{"formula": "Zr2HgAl", "sg": "P4/mmm, #123", "xc": "DFT (LDA)", "single-crystal elastic constant C13 [GPa]": 102.8, "single-crystal elastic constant C33 [GPa]": 201.3, "single-crystal elastic constant C44 [GPa]": 100.7, "Poisson's ratio (Voigt–Reuss–Hill average)": 0.306, "longitudinal wave velocity of the polycrystalline aggregate [km s⁻¹]": 4.761, "aggregate shear-wave velocity V_S [km s⁻¹]": 2.517}
{"formula": "MgCu2SiSe4", "sg": "I-42m", "xc": "DFT-r2SCAN", "single-crystal elastic constant C13 [GPa]": 54.33, "single-crystal elastic constant C33 [GPa]": 83.32, "single-crystal elastic constant C44 [GPa]": 35.84, "Poisson's ratio (Voigt–Reuss–Hill average)": 0.327, "longitudinal wave velocity of the polycrystalline aggregate [km s⁻¹]": 4.649, "aggregate shear-wave velocity V_S [km s⁻¹]": 2.360}
{"formula": "NaInAsH", "sg": "P6_3mc, #186", "xc": "DFT-r2SCAN", "single-crystal elastic constant C13 [GPa]": 16.86, "single-crystal elastic constant C33 [GPa]": 30.84, "single-crystal elastic constant C44 [GPa]": 18.08, "Poisson's ratio (Voigt–Reuss–Hill average)": 0.228, "longitudinal wave velocity of the polycrystalline aggregate [km s⁻¹]": 3.756, "aggregate shear-wave velocity V_S [km s⁻¹]": 2.231}
{"formula": "CsRbPdSi2", "sg": "P3m1, #156", "xc": "DFT-r2SCAN", "single-crystal elastic constant C13 [GPa]": 2.65, "single-crystal elastic constant C33 [GPa]": 153.3, "single-crystal elastic constant C44 [GPa]": 1.63, "Poisson's ratio (Voigt–Reuss–Hill average)": 0.316}
{"formula": "Fe7Co", "sg": "I4/mmm, #139", "xc": "DFT-PBEsol", "single-crystal elastic constant C13 [GPa]": 154.6, "single-crystal elastic constant C33 [GPa]": 302.7, "single-crystal elastic constant C44 [GPa]": 122.2, "largest atomic spin magnetic moment [μB]": 2.400, "Poisson's ratio (Voigt–Reuss–Hill average)": 0.290, "longitudinal wave velocity of the polycrystalline aggregate [km s⁻¹]": 6.299}
{"formula": "Mn4ZrFe5", "sg": "P4/mmm", "case": "at 6 GPa", "xc": "DFT-PBEsol", "single-crystal elastic constant C13 [GPa]": 217.1, "single-crystal elastic constant C33 [GPa]": 337.7, "single-crystal elastic constant C44 [GPa]": 110.3, "largest atomic spin magnetic moment [μB]": 1.798, "Poisson's ratio (Voigt–Reuss–Hill average)": 0.352, "longitudinal wave velocity of the polycrystalline aggregate [km s⁻¹]": 6.471}
{"formula": "LaMnTiSi2", "sg": "I-4m2, #119", "xc": "DFT-r2SCAN", "remark": "doubtful", "single-crystal elastic constant C13 [GPa]": 60.10, "single-crystal elastic constant C33 [GPa]": 161.2, "single-crystal elastic constant C44 [GPa]": 74.60, "largest atomic spin magnetic moment [μB]": 3.547, "orbital magnetic moment of the most magnetic element [μB]": 0.011, "Poisson's ratio (Voigt–Reuss–Hill average)": 0.235}
{"formula": "tetragonal VIr", "xc": "GAM", "single-crystal elastic constant C13 [GPa]": 195.1, "single-crystal elastic constant C33 [GPa]": 388.1, "single-crystal elastic constant C44 [GPa]": 193.5, "Poisson's ratio (Voigt–Reuss–Hill average)": 0.267, "longitudinal wave velocity of the polycrystalline aggregate [km s⁻¹]": 5.531, "aggregate shear-wave velocity V_S [km s⁻¹]": 3.119}
{"formula": "VCu", "sg": "P4/mmm, #123", "xc": "DFT-PBEsol", "single-crystal elastic constant C13 [GPa]": 161.8, "single-crystal elastic constant C33 [GPa]": 253.6, "single-crystal elastic constant C44 [GPa]": 119.8, "Poisson's ratio (Voigt–Reuss–Hill average)": 0.384, "longitudinal wave velocity of the polycrystalline aggregate [km s⁻¹]": 5.643, "aggregate shear-wave velocity V_S [km s⁻¹]": 2.451}
{"formula": "RbTl2TaSe4", "sg": "I-42m", "xc": "DFT-r2SCAN", "single-crystal elastic constant C13 [GPa]": 7.58, "single-crystal elastic constant C33 [GPa]": 32.00, "single-crystal elastic constant C44 [GPa]": 2.53, "Poisson's ratio (Voigt–Reuss–Hill average)": 0.364, "longitudinal wave velocity of the polycrystalline aggregate [km s⁻¹]": 2.089, "aggregate shear-wave velocity V_S [km s⁻¹]": 0.965}
{"formula": "CrMnRh4Al2", "sg": "P4/mmm, #123", "xc": "DFT-r2SCAN", "single-crystal elastic constant C13 [GPa]": 156.9, "single-crystal elastic constant C33 [GPa]": 302.6, "single-crystal elastic constant C44 [GPa]": 130.3, "largest atomic spin magnetic moment [μB]": 3.937, "orbital magnetic moment of the most magnetic element [μB]": 0.018, "Poisson's ratio (Voigt–Reuss–Hill average)": 0.282}
{"formula": "Fe6GaMg", "sg": "P4/mmm", "xc": "DFT-r2SCAN", "single-crystal elastic constant C13 [GPa]": 139.4, "single-crystal elastic constant C33 [GPa]": 164.1, "single-crystal elastic constant C44 [GPa]": 120.4, "largest atomic spin magnetic moment [μB]": 2.760, "Poisson's ratio (Voigt–Reuss–Hill average)": 0.352}
{"formula": "Pd2AuIn", "sg": "P4/mmm, #123", "xc": "WC", "single-crystal elastic constant C13 [GPa]": 143.9, "single-crystal elastic constant C33 [GPa]": 214.6, "single-crystal elastic constant C44 [GPa]": 86.96, "Poisson's ratio (Voigt–Reuss–Hill average)": 0.338, "longitudinal wave velocity of the polycrystalline aggregate [km s⁻¹]": 4.303, "aggregate shear-wave velocity V_S [km s⁻¹]": 2.131}
{"formula": "Hf2PtNiGe2", "sg": "R3m, #160", "case": "with the lattice vectors of Ti2PtNiGe2", "xc": "DFT-PBEsol", "single-crystal elastic constant C13 [GPa]": 174.8, "single-crystal elastic constant C33 [GPa]": 378.9, "single-crystal elastic constant C44 [GPa]": 91.38, "Poisson's ratio (Voigt–Reuss–Hill average)": 0.333, "longitudinal wave velocity of the polycrystalline aggregate [km s⁻¹]": 5.255, "aggregate shear-wave velocity V_S [km s⁻¹]": 2.628}
{"formula": "Cs2InH5", "sg": "P4/mmm, #123", "xc": "vdW-DF3-opt1", "single-crystal elastic constant C13 [GPa]": 11.35, "single-crystal elastic constant C33 [GPa]": 50.34, "single-crystal elastic constant C44 [GPa]": 17.53, "Poisson's ratio (Voigt–Reuss–Hill average)": 0.212, "longitudinal wave velocity of the polycrystalline aggregate [km s⁻¹]": 3.011, "aggregate shear-wave velocity V_S [km s⁻¹]": 1.821}
{"formula": "NbPt2Ni", "sg": "I4/mmm, #139", "xc": "HISS", "single-crystal elastic constant C13 [GPa]": 218.7, "single-crystal elastic constant C33 [GPa]": 422.3, "single-crystal elastic constant C44 [GPa]": 151.3, "Poisson's ratio (Voigt–Reuss–Hill average)": 0.305, "longitudinal wave velocity of the polycrystalline aggregate [km s⁻¹]": 5.354, "aggregate shear-wave velocity V_S [km s⁻¹]": 2.834}
{"formula": "YbNbO4", "sg": "I41/amd", "xc": "DFT-PBEsol", "single-crystal elastic constant C13 [GPa]": 91.73, "single-crystal elastic constant C33 [GPa]": 281.1, "single-crystal elastic constant C44 [GPa]": 20.64, "Poisson's ratio (Voigt–Reuss–Hill average)": 0.378, "longitudinal wave velocity of the polycrystalline aggregate [km s⁻¹]": 5.490, "aggregate shear-wave velocity V_S [km s⁻¹]": 2.435}
{"formula": "K2HgTiSe4", "sg": "I-42m", "xc": "DFT-PBEsol", "single-crystal elastic constant C13 [GPa]": 13.04, "single-crystal elastic constant C33 [GPa]": 66.25, "single-crystal elastic constant C44 [GPa]": 12.17, "Poisson's ratio (Voigt–Reuss–Hill average)": 0.274, "longitudinal wave velocity of the polycrystalline aggregate [km s⁻¹]": 2.950, "aggregate shear-wave velocity V_S [km s⁻¹]": 1.645}
{"formula": "Sr2PI", "sg": "R-3m, #166", "xc": "DFT-HSE06", "single-crystal elastic constant C13 [GPa]": 16.71, "single-crystal elastic constant C33 [GPa]": 46.57, "single-crystal elastic constant C44 [GPa]": 16.50, "Poisson's ratio (Voigt–Reuss–Hill average)": 0.242, "longitudinal wave velocity of the polycrystalline aggregate [km s⁻¹]": 3.726, "aggregate shear-wave velocity V_S [km s⁻¹]": 2.175}
{"formula": "Cs2Rb2Mg4Sb3As", "sg": "I4mm, #107", "xc": "DFT-HSE06", "single-crystal elastic constant C13 [GPa]": 10.77, "single-crystal elastic constant C33 [GPa]": 21.81, "single-crystal elastic constant C44 [GPa]": 8.70, "Poisson's ratio (Voigt–Reuss–Hill average)": 0.222, "longitudinal wave velocity of the polycrystalline aggregate [km s⁻¹]": 3.033, "aggregate shear-wave velocity V_S [km s⁻¹]": 1.812}
{"formula": "BeZn4S3Se2", "sg": "I-4m2, #119", "xc": "DFT-PBEsol", "single-crystal elastic constant C13 [GPa]": 58.50, "single-crystal elastic constant C33 [GPa]": 107.3, "single-crystal elastic constant C44 [GPa]": 49.01, "Poisson's ratio (Voigt–Reuss–Hill average)": 0.288, "longitudinal wave velocity of the polycrystalline aggregate [km s⁻¹]": 5.204, "aggregate shear-wave velocity V_S [km s⁻¹]": 2.841}
{"formula": "Ti2FeCu", "sg": "P4/mmm, #123", "xc": "DFT-r2SCAN", "single-crystal elastic constant C13 [GPa]": 139.6, "single-crystal elastic constant C33 [GPa]": 213.0, "single-crystal elastic constant C44 [GPa]": 59.54, "Poisson's ratio (Voigt–Reuss–Hill average)": 0.342, "longitudinal wave velocity of the polycrystalline aggregate [km s⁻¹]": 6.163, "aggregate shear-wave velocity V_S [km s⁻¹]": 3.022}
{"formula": "HfTiAg", "sg": "I4mm, #107", "xc": "DFT-r2SCAN", "single-crystal elastic constant C13 [GPa]": 103.7, "single-crystal elastic constant C33 [GPa]": 155.7, "single-crystal elastic constant C44 [GPa]": 78.76, "Poisson's ratio (Voigt–Reuss–Hill average)": 0.305, "longitudinal wave velocity of the polycrystalline aggregate [km s⁻¹]": 4.439, "aggregate shear-wave velocity V_S [km s⁻¹]": 2.353}
{"formula": "BaGd2Se3", "sg": "P-3m1, #164", "xc": "DFT-PBEsol", "remark": "not the ground state", "single-crystal elastic constant C13 [GPa]": 48.56, "single-crystal elastic constant C33 [GPa]": 98.36, "single-crystal elastic constant C44 [GPa]": 56.55, "largest atomic spin magnetic moment [μB]": 6.799, "Poisson's ratio (Voigt–Reuss–Hill average)": 0.255, "longitudinal wave velocity of the polycrystalline aggregate [km s⁻¹]": 3.954}
{"formula": "ordered Hg0.25Mg0.75S", "sg": "R3m, #160", "xc": "GAM", "single-crystal elastic constant C13 [GPa]": 31.17, "single-crystal elastic constant C33 [GPa]": 92.59, "single-crystal elastic constant C44 [GPa]": 18.10, "Poisson's ratio (Voigt–Reuss–Hill average)": 0.321, "longitudinal wave velocity of the polycrystalline aggregate [km s⁻¹]": 4.794, "aggregate shear-wave velocity V_S [km s⁻¹]": 2.460}
{"formula": "CuAu-ordered CuGaS2", "sg": "P-4m2", "xc": "DFT-PBEsol", "single-crystal elastic constant C13 [GPa]": 74.24, "single-crystal elastic constant C33 [GPa]": 118.9, "single-crystal elastic constant C44 [GPa]": 49.59, "Poisson's ratio (Voigt–Reuss–Hill average)": 0.324, "longitudinal wave velocity of the polycrystalline aggregate [km s⁻¹]": 5.573, "aggregate shear-wave velocity V_S [km s⁻¹]": 2.846}
{"formula": "Ir8Fe", "sg": "I4/mmm, #139", "xc": "DFT-r2SCAN", "single-crystal elastic constant C13 [GPa]": 235.2, "single-crystal elastic constant C33 [GPa]": 553.2, "single-crystal elastic constant C44 [GPa]": 242.4, "largest atomic spin magnetic moment [μB]": 3.087, "Poisson's ratio (Voigt–Reuss–Hill average)": 0.250, "longitudinal wave velocity of the polycrystalline aggregate [km s⁻¹]": 5.413}
{"formula": "Ba2AgAl", "sg": "R3m, #160", "xc": "DFT-r2SCAN", "single-crystal elastic constant C13 [GPa]": 6.77, "single-crystal elastic constant C33 [GPa]": 13.18, "single-crystal elastic constant C44 [GPa]": 2.44, "Poisson's ratio (Voigt–Reuss–Hill average)": 0.317, "longitudinal wave velocity of the polycrystalline aggregate [km s⁻¹]": 2.269, "aggregate shear-wave velocity V_S [km s⁻¹]": 1.175}
{"formula": "CuAl3P2S2", "sg": "P-4m2", "xc": "DFT-PBEsol", "single-crystal elastic constant C13 [GPa]": 70.27, "single-crystal elastic constant C33 [GPa]": 119.7, "single-crystal elastic constant C44 [GPa]": 49.92, "Poisson's ratio (Voigt–Reuss–Hill average)": 0.307, "longitudinal wave velocity of the polycrystalline aggregate [km s⁻¹]": 6.943, "aggregate shear-wave velocity V_S [km s⁻¹]": 3.660}
{"formula": "Pd8Mn", "sg": "I4/mmm, #139", "xc": "DFT-PBEsol", "single-crystal elastic constant C13 [GPa]": 169.6, "single-crystal elastic constant C33 [GPa]": 236.8, "single-crystal elastic constant C44 [GPa]": 96.72, "largest atomic spin magnetic moment [μB]": 3.884, "Poisson's ratio (Voigt–Reuss–Hill average)": 0.349, "longitudinal wave velocity of the polycrystalline aggregate [km s⁻¹]": 4.899}
{"formula": "Ta5WCo4", "sg": "P4/mmm, #123", "case": "with the lattice vectors of Ta5WMo4", "xc": "DFT-r2SCAN", "single-crystal elastic constant C13 [GPa]": 91.79, "single-crystal elastic constant C33 [GPa]": 215.1, "single-crystal elastic constant C44 [GPa]": 53.50, "largest atomic spin magnetic moment [μB]": 1.785, "Poisson's ratio (Voigt–Reuss–Hill average)": 0.317, "longitudinal wave velocity of the polycrystalline aggregate [km s⁻¹]": 4.034}
{"formula": "D022 Ni3Al", "xc": "DFT-r2SCAN", "single-crystal elastic constant C13 [GPa]": 192.1, "single-crystal elastic constant C33 [GPa]": 222.1, "single-crystal elastic constant C44 [GPa]": 141.7, "Poisson's ratio (Voigt–Reuss–Hill average)": 0.343, "longitudinal wave velocity of the polycrystalline aggregate [km s⁻¹]": 6.206, "aggregate shear-wave velocity V_S [km s⁻¹]": 3.034, "lab value": "Ni3Al (Pm-3m): Poisson's ratio = 0.305 (polycrystal, 298 K)"}